formula  space group  theory  volume [Å^3/atom]
In4N2PAs  Pm  PET-OMAD-S (machine-learned potential)  20.8